With rev-vdW-DF2, we obtain for the reaction Al(N(CH3)2)2(Me-amd)* → Al(N(CH3)2)2* + Me-amd* on Al/Cu-terminated η2-CuAl(001) (axes b < c < a) (Me-amd: N,N'-dimethylacetamidinate) (remark: the barrier may be too low, as DFT didn't follow the whole path) an Al-N bond length in the transition state (breaking bond) of 2.69 Å, an absolute value of the transition-state imaginary frequency, frozen slab of 70 cm-1, a net Bader charge of the adsorbate at the transition state of -0.66 e and a ZPE(TS) − ZPE(reactant state) of -0.06 eV.